Relaxed structures from a DFT study of Al(CH3)3 adsorbed on Al/Sc-terminated Al3Sc(111) precovered with 2.5 (MeCp) per nm²

They can include metastable forms and reference structures, such as a clean host or a free molecule. Learned potentials proposed many of the starting structures, and made any amorphous part.

A slab (Al85C33H44Sc28), relaxed in rev-vdW-DF2 with the first 56 atoms held:
190
Lattice="15.3199 0 0 -7.66 13.2674 0 0 0 27.5" pbc="T T F"
Sc 0 0 6
Al 7.66 0 6
Al 2.736 0.948 6
Al 10.396 0.948 6
Sc 5.471 1.895 6
Al 13.131 1.895 6
Al 0.547 2.843 6
Al 8.207 2.843 6
Al 3.283 3.791 6
Sc 10.943 3.791 6
Al -1.641 4.738 6
Al 6.019 4.738 6
Sc 1.094 5.686 6
Al 8.754 5.686 6
Al -3.83 6.634 6
Al 3.83 6.634 6
Al -1.094 7.581 6
Sc 6.566 7.581 6
Al 1.641 8.529 6
Al 9.301 8.529 6
Sc -3.283 9.477 6
Al 4.377 9.477 6
Al -0.547 10.424 6
Al 7.113 10.424 6
Al -5.471 11.372 6
Sc 2.189 11.372 6
Al -2.736 12.32 6
Al 4.924 12.32 6
Al 6.019 0.316 8.364
Al 13.678 0.316 8.364
Al 1.094 1.264 8.364
Sc 8.754 1.264 8.364
Al 3.83 2.211 8.364
Al 11.49 2.211 8.364
Sc -1.094 3.159 8.364
Al 6.566 3.159 8.364
Al 1.641 4.107 8.364
Al 9.301 4.107 8.364
Sc 4.377 5.054 8.364
Al 12.037 5.054 8.364
Al -0.547 6.002 8.364
Al 7.113 6.002 8.364
Al 2.189 6.95 8.364
Sc 9.848 6.95 8.364
Al -2.736 7.897 8.364
Al 4.924 7.897 8.364
Sc 0 8.845 8.364
Al 7.66 8.845 8.364
Al -4.924 9.793 8.364
Al 2.736 9.793 8.364
Al -2.189 10.74 8.364
Sc 5.471 10.74 8.364
Al 0.547 11.688 8.364
Al 8.207 11.688 8.364
Sc -4.377 12.636 8.364
Al 3.283 12.636 8.364
Sc 12.062 0.665 10.711
Al -0.533 1.597 10.714
Sc 2.19 2.521 10.719
Sc 7.672 4.396 10.696
Sc 3.288 8.202 10.7
Sc 8.724 10.107 10.71
Sc -1.12 12.017 10.676
Al 6.514 11.987 10.738
Al -5.972 12.936 10.746
Al 1.649 12.911 10.725
Al 4.372 0.632 10.824
Al 7.09 1.559 10.804
Al 9.867 2.502 10.827
Al 4.926 3.47 10.817
Al 12.583 3.496 10.844
Al -0.03 4.398 10.846
Al 10.398 5.329 10.79
Al 2.742 5.352 10.751
Sc -2.169 6.346 10.776
Al 5.497 6.321 10.803
Al 0.569 7.301 10.762
Al 8.188 7.256 10.819
Al -4.384 8.205 10.842
Al -1.635 9.189 10.848
Al 5.989 9.163 10.839
Al 1.108 10.136 10.842
Al -3.844 11.012 10.781
Al 3.8 11.096 10.784
Sc -0.002 0.006 13.013
Al 10.344 0.704 13.043
Al 8.215 2.75 13.041
Al 3.858 6.56 13.005
Al -2.828 12.223 13.035
Al 2.678 0.871 13.127
Al 13.284 1.905 13.066
Al 3.303 3.846 13.121
Al 5.998 4.739 13.096
Al 8.76 5.701 13.132
Al 11.384 6.525 13.078
Al -0.943 7.651 13.105
Al 9.264 8.471 13.083
Al 4.218 9.662 13.081
Al -0.472 10.488 13.14
Al 7.035 10.532 13.08
Al 0.132 13.178 13.057
Sc 1.13 5.712 13.22
Al 1.64 8.636 13.184
Al -5.489 11.4 13.166
Al 4.879 12.318 13.244
Al 0.575 2.837 13.27
Al -1.567 4.788 13.319
Sc 5.457 1.837 13.526
Sc 10.945 3.638 13.558
Sc 6.49 7.67 13.575
Sc -3.294 9.373 13.572
Sc 2.093 11.32 14.435
H 2.27 6.26 15.071
H 11.202 0.869 15.372
C 11.105 1.951 15.45
H -3.595 6.728 15.504
C -3.418 7.801 15.519
C 5.419 0.417 15.585
H 13.244 2.571 15.642
C 12.195 2.852 15.594
C 5.061 7.473 15.634
H -1.183 7.908 15.625
C -2.139 8.428 15.58
C 5.439 8.846 15.597
H 4.763 9.695 15.569
H -2.286 12.599 15.559
H 7.613 0.795 15.664
C 6.604 1.194 15.652
C 4.311 1.301 15.743
C 9.904 2.678 15.693
H 4.039 7.101 15.661
H 8.543 10.297 15.725
H 8.911 2.251 15.779
C 6.226 2.553 15.833
C 1.458 6.053 15.804
C -4.401 8.792 15.802
C 6.838 8.948 15.834
H 3.27 1.006 15.865
H 1.237 2.221 15.9
C 4.809 2.618 15.924
C 11.656 4.127 15.92
Al -0.018 4.653 15.868
C 6.241 6.716 15.871
H 9.859 8.607 15.934
C -2.354 9.799 15.9
H 6.905 3.386 16.005
C 10.249 4.014 16.017
H 4.38 4.737 15.965
H 8.425 5.165 15.983
H 6.291 5.643 16.029
C 7.326 7.622 15.974
H 6.988 11.097 15.977
H -4.952 11.843 15.959
H 2.954 3.69 16.078
H 1.027 7.025 16.09
C -3.745 10.02 16.079
H -1.575 10.521 16.119
H 12.241 4.994 16.198
H 8.343 7.355 16.229
C 7.568 10.197 16.223
H 4.978 12.36 16.318
C 4.004 3.792 16.376
H 0.452 9.404 16.359
H -0.281 12.016 16.426
C 0.543 2.823 16.507
C 1.11 10.262 16.463
C 0.728 11.624 16.488
C 9.329 5.036 16.594
C 2.515 10.203 16.649
H -0.334 2.184 16.706
H 2.016 5.677 16.681
H 9.831 6.008 16.683
H 3.092 9.287 16.742
C -4.38 11.238 16.684
C 1.898 12.402 16.678
H 9.592 0.213 16.816
C 3.014 11.527 16.796
H -3.622 11.89 17.138
H -1.711 6.286 17.231
C 4.411 11.938 17.167
H 7.748 10.197 17.313
C -1.095 5.389 17.391
H 1.028 2.995 17.488
H 4.032 3.867 17.478
H -5.078 10.939 17.48
H 9.011 4.735 17.607
H 4.981 11.081 17.552
H -1.72 4.624 17.875
H 4.388 12.708 17.953
H -0.319 5.676 18.127

A slab (Al85C33H44Sc28), relaxed in rev-vdW-DF2 with the first 56 atoms held:
190
Lattice="15.3199 0 0 -7.66 13.2674 0 0 0 27.5" pbc="T T F"
Sc 0 0 6
Al 7.66 0 6
Al 2.736 0.948 6
Al 10.396 0.948 6
Sc 5.471 1.895 6
Al 13.131 1.895 6
Al 0.547 2.843 6
Al 8.207 2.843 6
Al 3.283 3.791 6
Sc 10.943 3.791 6
Al -1.641 4.738 6
Al 6.019 4.738 6
Sc 1.094 5.686 6
Al 8.754 5.686 6
Al -3.83 6.634 6
Al 3.83 6.634 6
Al -1.094 7.581 6
Sc 6.566 7.581 6
Al 1.641 8.529 6
Al 9.301 8.529 6
Sc -3.283 9.477 6
Al 4.377 9.477 6
Al -0.547 10.424 6
Al 7.113 10.424 6
Al -5.471 11.372 6
Sc 2.189 11.372 6
Al -2.736 12.32 6
Al 4.924 12.32 6
Al 6.019 0.316 8.364
Al 13.678 0.316 8.364
Al 1.094 1.264 8.364
Sc 8.754 1.264 8.364
Al 3.83 2.211 8.364
Al 11.49 2.211 8.364
Sc -1.094 3.159 8.364
Al 6.566 3.159 8.364
Al 1.641 4.107 8.364
Al 9.301 4.107 8.364
Sc 4.377 5.054 8.364
Al 12.037 5.054 8.364
Al -0.547 6.002 8.364
Al 7.113 6.002 8.364
Al 2.189 6.95 8.364
Sc 9.848 6.95 8.364
Al -2.736 7.897 8.364
Al 4.924 7.897 8.364
Sc 0 8.845 8.364
Al 7.66 8.845 8.364
Al -4.924 9.793 8.364
Al 2.736 9.793 8.364
Al -2.189 10.74 8.364
Sc 5.471 10.74 8.364
Al 0.547 11.688 8.364
Al 8.207 11.688 8.364
Sc -4.377 12.636 8.364
Al 3.283 12.636 8.364
Sc 12.039 0.63 10.709
Sc 2.2 2.508 10.731
Sc 7.683 4.44 10.725
Sc -2.178 6.319 10.676
Al 8.231 7.294 10.746
Sc 3.269 8.222 10.725
Sc 8.735 10.109 10.674
Sc -1.08 12.018 10.692
Al 4.402 0.614 10.838
Al -0.547 1.57 10.827
Al 7.093 1.584 10.8
Al 9.855 2.533 10.829
Al 4.943 3.468 10.836
Al 12.559 3.492 10.786
Al 0.024 4.461 10.8
Al 2.736 5.386 10.834
Al 10.422 5.391 10.834
Al 5.447 6.29 10.796
Al -4.363 8.253 10.799
Al -1.672 9.186 10.839
Al 6 9.189 10.775
Al 1.046 10.084 10.763
Al -3.835 11.032 10.784
Al 3.865 11.046 10.755
Al 6.568 12.013 10.826
Al -6.045 12.917 10.804
Al 1.631 12.995 10.755
Al 0.531 7.272 10.862
Al 2.727 0.807 13.03
Al 0.494 2.917 13.042
Al -1.639 4.715 13.049
Al 8.771 5.836 13.045
Sc 2.176 11.373 13.039
Al 13.102 2.001 13.057
Al 8.165 2.752 13.075
Al 3.325 3.863 13.099
Al -3.799 6.814 13.085
Al 1.573 8.625 13.132
Al 7.073 10.41 13.121
Al -5.415 11.315 13.142
Al -2.79 12.128 13.076
Al 4.865 12.251 13.148
Al 0.069 13.26 13.129
Al 10.372 0.909 13.158
Al 6.02 4.766 13.173
Al 3.906 6.622 13.162
Sc 6.584 7.602 13.157
Al -1.189 7.71 13.157
Al 9.348 8.561 13.17
Al 4.375 9.495 13.237
Al -0.586 10.434 13.268
Sc 15.266 0.026 13.606
Sc 5.415 1.857 13.625
Sc 10.865 3.827 13.571
Sc 1.096 5.755 13.669
Sc -3.332 9.471 14.373
C 9.967 5.083 15.536
H 9.41 6.017 15.488
H 6.91 6.585 15.486
H 3.484 0.153 15.564
C 4.307 0.857 15.642
H -0.841 2.414 15.639
C 5.686 0.513 15.707
C -0.53 1.374 15.685
H 8.327 3.576 15.656
C 9.392 3.786 15.66
C 11.37 4.954 15.738
H -1.56 12.775 15.669
C 13.927 0.247 15.77
H 12.84 0.271 15.8
C 0.804 0.905 15.791
H 1.696 1.519 15.842
H -3.24 5.775 15.792
H 5.991 8.111 15.801
H 7.793 8.104 15.812
H 9.561 0.858 15.867
C 4.201 2.259 15.853
C 1.057 4.634 15.91
H -1.125 5.135 15.889
C -0.091 5.47 15.857
C 0.356 6.818 15.867
H -0.268 7.706 15.906
H 3.639 7.938 15.925
C 6.413 1.702 15.988
H 3.28 2.828 15.954
C 10.422 2.859 15.987
H 1.054 3.553 16.003
C 11.641 3.585 16.006
H 5.394 4.946 15.974
C 2.203 5.473 15.957
C 1.776 6.829 15.957
H 2.181 8.956 15.959
H 5.581 10.771 15.964
C 7.062 12.351 15.98
C -6.901 12.763 15.961
C 5.5 2.78 16.099
H 3.232 5.146 16.08
C 6.889 7.529 16.074
H -6.044 12.121 16.147
H 7.48 1.744 16.185
H -0.26 10.071 16.208
H 7.255 10.214 16.186
H 12.606 3.168 16.284
C 2.615 8.013 16.326
H 10.463 7.546 16.383
C -4.222 8.424 16.442
C -4.66 9.769 16.439
H -5.694 10.094 16.357
C 6.55 11.02 16.428
C 10.208 1.472 16.513
H 11.158 0.938 16.637
C 5.772 4.152 16.639
C -2.812 8.424 16.594
C -3.516 10.598 16.595
H -2.187 7.54 16.702
C -2.366 9.77 16.707
H -3.514 11.681 16.687
H 6.85 4.317 16.788
C -0.972 10.221 17.038
H -0.957 11.291 17.292
H 2.691 8.086 17.425
H 9.732 1.524 17.508
H 6.406 11.028 17.524
H 5.275 4.266 17.62
H -0.583 9.667 17.908
Al 6.894 7.024 17.987
H 9.029 5.579 18.176
H 4.407 6.649 18.55
C 8.577 6.393 18.768
H 9.325 7.205 18.785
C 5.235 7.208 19.018
H 4.909 8.262 19.053
H 8.46 6.033 19.801
H 5.332 6.857 20.056

A slab (Al85C33H44Sc28), relaxed in rev-vdW-DF2 with the first 56 atoms held:
190
Lattice="15.3199 0 0 -7.66 13.2674 0 0 0 27.5" pbc="T T F"
Sc 0 0 6
Al 7.66 0 6
Al 2.736 0.948 6
Al 10.396 0.948 6
Sc 5.471 1.895 6
Al 13.131 1.895 6
Al 0.547 2.843 6
Al 8.207 2.843 6
Al 3.283 3.791 6
Sc 10.943 3.791 6
Al -1.641 4.738 6
Al 6.019 4.738 6
Sc 1.094 5.686 6
Al 8.754 5.686 6
Al -3.83 6.634 6
Al 3.83 6.634 6
Al -1.094 7.581 6
Sc 6.566 7.581 6
Al 1.641 8.529 6
Al 9.301 8.529 6
Sc -3.283 9.477 6
Al 4.377 9.477 6
Al -0.547 10.424 6
Al 7.113 10.424 6
Al -5.471 11.372 6
Sc 2.189 11.372 6
Al -2.736 12.32 6
Al 4.924 12.32 6
Al 6.019 0.316 8.364
Al 13.678 0.316 8.364
Al 1.094 1.264 8.364
Sc 8.754 1.264 8.364
Al 3.83 2.211 8.364
Al 11.49 2.211 8.364
Sc -1.094 3.159 8.364
Al 6.566 3.159 8.364
Al 1.641 4.107 8.364
Al 9.301 4.107 8.364
Sc 4.377 5.054 8.364
Al 12.037 5.054 8.364
Al -0.547 6.002 8.364
Al 7.113 6.002 8.364
Al 2.189 6.95 8.364
Sc 9.848 6.95 8.364
Al -2.736 7.897 8.364
Al 4.924 7.897 8.364
Sc 0 8.845 8.364
Al 7.66 8.845 8.364
Al -4.924 9.793 8.364
Al 2.736 9.793 8.364
Al -2.189 10.74 8.364
Sc 5.471 10.74 8.364
Al 0.547 11.688 8.364
Al 8.207 11.688 8.364
Sc -4.377 12.636 8.364
Al 3.283 12.636 8.364
Sc 12.065 0.665 10.711
Al -0.53 1.597 10.712
Sc 2.192 2.521 10.719
Sc 7.674 4.396 10.696
Sc 3.289 8.202 10.7
Sc 8.726 10.107 10.71
Sc -1.118 12.018 10.675
Al 6.516 11.988 10.738
Al -5.968 12.936 10.748
Al 1.652 12.912 10.725
Al 4.375 0.633 10.823
Al 7.094 1.56 10.806
Al 9.871 2.504 10.823
Al 4.928 3.47 10.817
Al 12.586 3.496 10.844
Al -0.026 4.399 10.845
Al 10.4 5.33 10.792
Al 2.746 5.353 10.752
Sc -2.167 6.346 10.776
Al 5.501 6.323 10.8
Al 0.572 7.301 10.76
Al 8.192 7.255 10.822
Al -4.38 8.206 10.84
Al -1.632 9.19 10.848
Al 5.991 9.163 10.84
Al 1.111 10.136 10.838
Al -3.842 11.013 10.782
Al 3.802 11.096 10.785
Sc 0.002 0.007 13.013
Al 10.347 0.708 13.044
Al 8.227 2.752 13.039
Al 3.867 6.562 13.004
Al -2.825 12.228 13.034
Al 2.684 0.873 13.13
Al 13.29 1.906 13.064
Al 3.308 3.845 13.123
Al 6.002 4.743 13.093
Al 8.766 5.698 13.135
Al 11.389 6.528 13.078
Al -0.936 7.651 13.103
Al 9.275 8.472 13.085
Al 4.222 9.661 13.084
Al -0.461 10.492 13.137
Al 7.037 10.534 13.078
Al 0.138 13.177 13.057
Sc 1.138 5.714 13.217
Al 1.644 8.64 13.184
Al -5.485 11.399 13.167
Al 4.883 12.321 13.244
Al 0.58 2.839 13.27
Al -1.557 4.792 13.316
Sc 5.466 1.841 13.524
Sc 10.955 3.641 13.559
Sc 6.501 7.672 13.575
Sc -3.284 9.376 13.571
Sc 2.104 11.325 14.438
H 2.282 6.276 15.062
H 11.212 0.874 15.374
C 11.124 1.957 15.453
H -3.554 6.737 15.512
C -3.382 7.81 15.525
C 5.448 0.433 15.591
H 7.644 0.807 15.648
C 6.635 1.208 15.642
H 13.27 2.559 15.624
C 12.222 2.849 15.582
C 5.088 7.48 15.644
H -1.147 7.926 15.612
C -2.105 8.442 15.57
C 5.468 8.852 15.604
H 4.794 9.703 15.578
H -2.259 12.615 15.568
C 9.931 2.693 15.707
H 4.065 7.11 15.674
H 8.575 10.298 15.712
C 4.343 1.319 15.756
H 8.936 2.275 15.803
C 6.262 2.569 15.819
C 1.476 6.06 15.8
C -4.365 8.799 15.813
C 6.868 8.951 15.831
H 3.302 1.027 15.886
H 1.269 2.23 15.898
C 4.845 2.636 15.925
C 11.697 4.13 15.909
Al 0.005 4.656 15.87
H 4.389 4.752 15.921
C 6.268 6.721 15.872
C -2.322 9.815 15.885
H -4.901 11.865 15.949
H 6.944 3.401 15.981
C 10.29 4.027 16.023
H 8.459 5.166 16.029
H 6.317 5.648 16.03
C 7.355 7.625 15.967
H 9.896 8.612 15.955
H 7.023 11.1 15.978
H 2.986 3.689 16.131
H 1.042 7.028 16.093
C -3.712 10.032 16.077
H -1.542 10.539 16.092
H 12.291 4.992 16.18
H 8.374 7.355 16.215
C 7.604 10.198 16.217
H 5.006 12.36 16.294
C 4.047 3.814 16.378
H 0.481 9.413 16.38
H -0.258 12.025 16.444
C 0.57 2.826 16.505
C 1.138 10.273 16.477
C 0.753 11.634 16.5
C 9.385 5.056 16.61
H -0.306 2.182 16.695
H 2.043 5.684 16.672
H 9.882 6.033 16.663
H 3.124 9.304 16.745
C 2.544 10.218 16.654
C -4.346 11.251 16.68
C 1.922 12.416 16.679
H 9.614 0.227 16.814
C 3.04 11.544 16.794
H -3.59 11.893 17.15
H -1.68 6.293 17.234
C 4.439 11.96 17.153
H 7.792 10.196 17.306
C -1.067 5.394 17.394
H 1.048 2.994 17.489
H 4.126 3.925 17.474
H -5.059 10.954 17.463
H 9.103 4.773 17.64
H 5.008 11.11 17.557
H -1.696 4.631 17.879
H 4.419 12.748 17.922
H -0.29 5.676 18.129

A slab (Al85C33H44Sc28), relaxed in rev-vdW-DF2 with the first 56 atoms held:
190
Lattice="15.3199 0 0 -7.66 13.2674 0 0 0 27.5" pbc="T T F"
Sc 0 0 6
Al 7.66 0 6
Al 2.736 0.948 6
Al 10.396 0.948 6
Sc 5.471 1.895 6
Al 13.131 1.895 6
Al 0.547 2.843 6
Al 8.207 2.843 6
Al 3.283 3.791 6
Sc 10.943 3.791 6
Al -1.641 4.738 6
Al 6.019 4.738 6
Sc 1.094 5.686 6
Al 8.754 5.686 6
Al -3.83 6.634 6
Al 3.83 6.634 6
Al -1.094 7.581 6
Sc 6.566 7.581 6
Al 1.641 8.529 6
Al 9.301 8.529 6
Sc -3.283 9.477 6
Al 4.377 9.477 6
Al -0.547 10.424 6
Al 7.113 10.424 6
Al -5.471 11.372 6
Sc 2.189 11.372 6
Al -2.736 12.32 6
Al 4.924 12.32 6
Al 6.019 0.316 8.364
Al 13.678 0.316 8.364
Al 1.094 1.264 8.364
Sc 8.754 1.264 8.364
Al 3.83 2.211 8.364
Al 11.49 2.211 8.364
Sc -1.094 3.159 8.364
Al 6.566 3.159 8.364
Al 1.641 4.107 8.364
Al 9.301 4.107 8.364
Sc 4.377 5.054 8.364
Al 12.037 5.054 8.364
Al -0.547 6.002 8.364
Al 7.113 6.002 8.364
Al 2.189 6.95 8.364
Sc 9.848 6.95 8.364
Al -2.736 7.897 8.364
Al 4.924 7.897 8.364
Sc 0 8.845 8.364
Al 7.66 8.845 8.364
Al -4.924 9.793 8.364
Al 2.736 9.793 8.364
Al -2.189 10.74 8.364
Sc 5.471 10.74 8.364
Al 0.547 11.688 8.364
Al 8.207 11.688 8.364
Sc -4.377 12.636 8.364
Al 3.283 12.636 8.364
Sc 12.035 0.636 10.702
Sc 2.205 2.514 10.708
Sc 7.673 4.45 10.729
Sc -2.177 6.308 10.698
Sc 3.263 8.219 10.734
Al 5.993 9.164 10.718
Sc 8.73 10.112 10.696
Al 3.856 11.045 10.74
Sc -1.077 12.029 10.69
Al 1.638 12.994 10.738
Al 4.388 0.615 10.849
Al -0.538 1.57 10.837
Al 7.106 1.597 10.812
Al 9.86 2.547 10.823
Al 4.934 3.467 10.826
Al 12.566 3.472 10.807
Al 0.037 4.43 10.822
Al 2.733 5.378 10.824
Al 5.435 6.286 10.761
Al 8.268 7.28 10.764
Al -4.363 8.258 10.827
Al -1.675 9.195 10.803
Al 1.045 10.087 10.756
Al -3.823 11.03 10.762
Al 6.569 12.025 10.816
Al -6.032 12.93 10.822
Al 10.42 5.389 10.862
Al 0.528 7.275 10.861
Al -1.609 4.672 13.012
Sc 6.563 7.591 13.046
Al 7.011 10.339 13.022
Sc 2.173 11.376 13.03
Al 2.711 0.844 13.081
Al 13.167 1.935 13.12
Al 0.526 2.816 13.135
Al 8.229 2.788 13.078
Al 3.316 3.846 13.115
Al 8.755 5.818 13.142
Al 3.901 6.612 13.147
Al -3.822 6.814 13.124
Al -1.225 7.743 13.109
Al 1.573 8.642 13.137
Al -5.334 11.284 13.095
Al -2.777 12.138 13.073
Al 4.841 12.255 13.093
Al 0.096 13.261 13.087
Al 10.365 0.922 13.157
Al 5.995 4.791 13.158
Al 4.365 9.494 13.248
Al -0.587 10.435 13.235
Al 9.316 8.556 13.27
Sc 5.474 1.857 13.552
Sc 10.927 3.83 13.625
Sc 1.096 5.756 13.582
Sc 7.621 13.172 13.643
Sc -3.301 9.485 14.422
H 7.639 10.486 15.406
C 5.862 0.476 15.604
H -1.336 6.067 15.599
C 7.569 11.564 15.565
H 5.351 11.968 15.617
H -1.466 12.708 15.567
H 3.631 0.301 15.671
C 4.517 0.927 15.673
C -0.256 6.009 15.652
C 0.639 7.116 15.705
H 0.352 8.166 15.732
C 6.371 12.342 15.685
H 11.66 0.726 15.818
C 6.707 1.609 15.775
H 7.112 4.582 15.821
C 0.504 4.824 15.822
C 10.12 4.927 15.751
C 11.538 4.999 15.754
H 9.433 5.771 15.773
H -3.207 5.92 15.762
C -6.651 12.428 15.845
H 7.787 1.546 15.87
H 1.726 2.222 15.925
C 4.547 2.331 15.87
C 9.766 3.561 15.892
C 12.047 3.679 15.901
H 0.102 3.82 15.887
C 1.955 6.62 15.921
H 3.159 8.421 15.857
H -5.616 12.114 15.939
C 14.417 0.396 16.031
C 5.896 2.765 15.958
C 10.948 2.78 16.004
H 3.684 2.964 16.042
H 8.76 3.187 16.027
H 13.097 3.419 16.02
C 1.863 5.202 15.963
H 6.192 8.497 15.953
H 4.09 6.928 16.127
H -0.27 10.576 16.103
C 0.508 0.446 16.159
H 2.697 4.544 16.187
H 13.742 1.215 16.266
C 3.137 7.433 16.345
H 9.99 0.881 16.368
C 10.986 1.343 16.431
C 6.31 4.13 16.424
H 5.458 4.825 16.392
H 10.68 7.531 16.51
C -4.045 8.438 16.534
C -4.556 9.757 16.53
H -5.608 10.023 16.504
C -2.63 8.521 16.641
C -3.454 10.651 16.63
C 1.297 1.589 16.716
H -1.943 7.686 16.75
H 7.794 8.383 16.741
C -2.257 9.889 16.72
H -3.507 11.733 16.718
C 6.723 8.573 16.923
C -0.879 10.415 17.011
H 3.886 10.63 16.954
H 2.126 1.222 17.339
H 0.662 2.226 17.35
H 3.096 7.611 17.435
H 11.323 1.263 17.479
H 6.667 4.086 17.468
H -0.933 11.376 17.542
H 6.349 7.744 17.55
H -0.326 9.71 17.65
Al 6.338 10.317 17.795
C 4.428 10.822 17.896
H 4.28 11.882 18.16
H 3.92 10.225 18.674
H 8.686 10.851 18.794
H 7.629 12.282 18.852
C 7.652 11.186 18.973
H 7.422 10.982 20.033

A slab (Al85C33H44Sc28), relaxed in rev-vdW-DF2 with the first 56 atoms held:
190
Lattice="15.3199 0 0 -7.66 13.2674 0 0 0 27.5" pbc="T T F"
Sc 0 0 6
Al 7.66 0 6
Al 2.736 0.948 6
Al 10.396 0.948 6
Sc 5.471 1.895 6
Al 13.131 1.895 6
Al 0.547 2.843 6
Al 8.207 2.843 6
Al 3.283 3.791 6
Sc 10.943 3.791 6
Al -1.641 4.738 6
Al 6.019 4.738 6
Sc 1.094 5.686 6
Al 8.754 5.686 6
Al -3.83 6.634 6
Al 3.83 6.634 6
Al -1.094 7.581 6
Sc 6.566 7.581 6
Al 1.641 8.529 6
Al 9.301 8.529 6
Sc -3.283 9.477 6
Al 4.377 9.477 6
Al -0.547 10.424 6
Al 7.113 10.424 6
Al -5.471 11.372 6
Sc 2.189 11.372 6
Al -2.736 12.32 6
Al 4.924 12.32 6
Al 6.019 0.316 8.364
Al 13.678 0.316 8.364
Al 1.094 1.264 8.364
Sc 8.754 1.264 8.364
Al 3.83 2.211 8.364
Al 11.49 2.211 8.364
Sc -1.094 3.159 8.364
Al 6.566 3.159 8.364
Al 1.641 4.107 8.364
Al 9.301 4.107 8.364
Sc 4.377 5.054 8.364
Al 12.037 5.054 8.364
Al -0.547 6.002 8.364
Al 7.113 6.002 8.364
Al 2.189 6.95 8.364
Sc 9.848 6.95 8.364
Al -2.736 7.897 8.364
Al 4.924 7.897 8.364
Sc 0 8.845 8.364
Al 7.66 8.845 8.364
Al -4.924 9.793 8.364
Al 2.736 9.793 8.364
Al -2.189 10.74 8.364
Sc 5.471 10.74 8.364
Al 0.547 11.688 8.364
Al 8.207 11.688 8.364
Sc -4.377 12.636 8.364
Al 3.283 12.636 8.364
Sc 12.043 0.633 10.716
Sc 2.207 2.499 10.727
Sc 7.679 4.446 10.738
Sc -2.183 6.315 10.686
Al 8.252 7.288 10.736
Sc 3.27 8.221 10.725
Al 5.994 9.193 10.736
Sc 8.731 10.107 10.687
Al 3.859 11.048 10.75
Sc -1.071 12.018 10.69
Al 4.409 0.611 10.829
Al -0.54 1.576 10.831
Al 7.102 1.589 10.805
Al 9.86 2.539 10.827
Al 4.937 3.468 10.832
Al 12.571 3.49 10.8
Al 0.031 4.449 10.809
Al 2.724 5.383 10.829
Al 10.419 5.395 10.844
Al 5.431 6.282 10.766
Al -4.364 8.262 10.789
Al -1.668 9.183 10.844
Al 1.046 10.076 10.769
Al -3.828 11.026 10.775
Al 6.568 12.017 10.817
Al -6.042 12.912 10.8
Al 1.638 12.996 10.755
Al 0.532 7.266 10.871
Al 2.74 0.797 13.02
Sc 6.564 7.605 13.018
Sc 2.179 11.373 13.04
Al 13.129 1.988 13.078
Al 8.194 2.762 13.082
Al 0.517 2.896 13.072
Al 3.31 3.869 13.106
Al -1.601 4.711 13.054
Al 8.745 5.851 13.094
Al -3.805 6.848 13.075
Al 7.048 10.377 13.091
Al -5.374 11.288 13.128
Al -2.773 12.124 13.071
Al 4.862 12.246 13.148
Al 0.081 13.261 13.123
Al 10.378 0.918 13.173
Al 6.013 4.797 13.173
Al 3.898 6.622 13.165
Al -1.18 7.703 13.165
Al 1.581 8.618 13.151
Al 9.316 8.561 13.247
Al 4.374 9.491 13.238
Al -0.575 10.431 13.257
Sc 10.888 3.854 13.542
Sc 5.434 1.869 13.553
Sc 7.628 13.236 13.571
Sc 1.105 5.745 13.746
Sc -3.291 9.483 14.406
C 9.994 5.111 15.528
H 9.371 6.005 15.519
H 3.522 0.189 15.556
C 4.346 0.895 15.59
C 11.414 5.086 15.647
H -1.518 12.816 15.647
C 5.726 0.554 15.652
C -0.616 1.105 15.726
H -1.062 2.095 15.743
C 9.527 3.779 15.703
H -3.259 5.959 15.667
C 0.773 0.819 15.774
H 1.577 1.546 15.843
C 4.24 2.3 15.766
H 8.484 3.491 15.776
C 6.345 13.137 15.779
C 6.453 1.751 15.895
H 3.311 2.852 15.877
C 11.8 3.746 15.914
H -1.202 5.484 15.935
C -0.133 5.672 15.916
C 0.5 6.94 15.909
H 0 7.904 15.931
H 2.659 8.784 15.899
H 7.642 9.929 15.919
C 7.293 12.081 15.906
C -6.738 12.675 15.873
H 5.268 13.006 15.86
H 9.827 0.914 15.993
C 5.541 2.836 15.988
C 10.638 2.933 15.973
H 0.738 3.601 16.005
C 0.888 4.679 16.034
H 5.229 4.985 15.995
C 1.906 6.756 16.027
H 5.936 10.407 16.041
H -5.8 12.148 16.02
H 7.521 1.789 16.093
C 2.145 5.36 16.059
H 3.923 7.543 16.074
H 12.805 3.417 16.16
H 3.118 4.903 16.21
H -0.141 10.165 16.152
C 6.959 10.685 16.338
H 6.876 4.5 16.409
C 2.9 7.819 16.375
H 11.532 1.042 16.485
C 10.558 1.544 16.524
C 5.821 4.213 16.51
H 10.596 7.578 16.481
C -4.088 8.456 16.508
C -4.533 9.798 16.513
H -5.569 10.116 16.483
C -2.672 8.466 16.611
C -3.39 10.635 16.622
H -2.036 7.589 16.708
C -2.231 9.815 16.702
H -3.392 11.718 16.717
C -0.835 10.282 17.002
H -0.832 11.346 17.28
H 7.02 10.617 17.439
H 2.899 7.977 17.467
H 10.254 1.587 17.584
H 5.57 4.258 17.584
H -0.415 9.717 17.85
H -1.154 2.72 18.118
H 2.159 2.229 18.179
H -1.837 4.349 18.383
H 3.267 3.584 18.509
Al 0.779 4.426 18.607
C -1.041 3.653 18.693
C 2.286 3.152 18.767
H 0.395 7.008 18.763
H 2.072 6.613 19.218
C 1.028 6.266 19.276
H -1.251 3.389 19.746
H 2.357 2.832 19.823
H 0.743 6.296 20.343
